First-principles data

| Crystal | Symmetry | Method | Remark | ΔE_mix vs. C2/m K2PuCl6 and C2/m Na2PuCl6 [meV atom⁻¹] |
|---|---|---|---|---|
| KNaPuCl6 | No. 8 | PBEsol | doubtful: the cell and its end members may not have kept one structure | 8.487 |